Computed values

Formula; Symmetry; Functional; G [GPa]; Tensile modulus [GPa]
trigonal ScHf2C3; P-3m1; r2SCAN meta-GGA; 147; 358
Pu2C3-type Th2C3; -; r2SCAN meta-GGA; 87; 219
rhombohedral CaGa2I6; R3; r2SCAN+rVV10; 7; 17
tetragonal CaNb2Tc3; P4/mmm; DFT (PBEsol); 66; 172